Simulation summary

r²SCAN+rVV10 gives dimethylbis(methylcyclopentadienyl)hafnium adsorbed on a full inhibitor layer of acetylacetone (enol) (bound by Hacac → C5H7O2* + ½ H2; 2.7 per nm²) on bare W(110) surface (1.48 nm² cell) a shortest H(molecule)–H(inhibitor) distance of 2.02 Å, an elevation of the precursor's Hf above the highest non-hydrogen atom of the undisturbed layer of 3.7 Å and a Q_Bader(adsorbate) of 0.00 e.
r²SCAN+rVV10 gives dicarbonyl(cyclopentadienyl)(ethyl)ruthenium adsorbed on a full inhibitor layer of butanethiol (bound by BuSH → C4H9S* + ½ H2; 6.1 per nm²) on bare Cu(111) surface (1.48 nm² cell) a shortest H(molecule)–H(inhibitor) distance of 2.36 Å, an elevation of the precursor's Ru above the highest non-hydrogen atom of the undisturbed layer of 3.8 Å and a Q_Bader(adsorbate) of -0.01 e.
r²SCAN+rVV10 gives (1-ethyl-1,4-cyclohexadiene)(ethylbenzene)ruthenium adsorbed on a full inhibitor layer of (dimethylamino)trimethylsilane (bound by SiMe3(NMe2) → SiC5H14N* + ½ H2; 1.9 per nm²) on bare Ru(0001) surface (1.57 nm² cell) a shortest H(molecule)–H(inhibitor) distance of 2.23 Å.
r²SCAN+rVV10 predicts that bis(ethylcyclopentadienyl)ruthenium adsorbed on a full inhibitor layer of benzoic acid (bound by PhCOOH + OH* → C7H5O2* + H2O; 3.4 per nm²) on amorphous SiO₂ with 4.1×10¹⁴ OH/cm² (1.45 nm² cell) (remark: one patch of a glass that a learned potential made; the slab has a lower form) has a shortest H(molecule)–H(inhibitor) distance of 2.28 Å, an elevation of the precursor's Ru above the highest non-hydrogen atom of the undisturbed layer of 0.5 Å and a Q_Bader(adsorbate) of 0.00 e.
r²SCAN+rVV10 predicts that dimethylbis(methylcyclopentadienyl)hafnium adsorbed on a full inhibitor layer of acetylacetone (enol) (bound by Hacac + OH* → C5H7O2* + H2O; 3.3 per nm²), less one molecule per cell, on amorphous HfO₂ with 6.7×10¹⁴ OH/cm² (1.19 nm² cell) (remark: one patch of a glass that a learned potential made) has a shortest H(molecule)–H(inhibitor) distance of 2.03 Å, an elevation of the precursor's Hf above the highest non-hydrogen atom of the undisturbed layer of 2.3 Å and a Q_Bader(adsorbate) of 0.00 e.
r²SCAN+rVV10 predicts that tricarbonyl(trimethylenemethane)ruthenium adsorbed on a full inhibitor layer of 1-octanethiol (bound by OctSH → C8H17S* + ½ H2; 5.6 per nm²), less one molecule per cell, on clean (100)-oriented TiN surface (1.78 nm² cell) (remark: its electronic state is in doubt; the reference layer relaxed to a lower form) has a shortest H(molecule)–H(inhibitor) distance of 2.18 Å, an elevation of the precursor's Ru above the highest non-hydrogen atom of the undisturbed layer of 1.7 Å and a Q_Bader(adsorbate) of -0.02 e.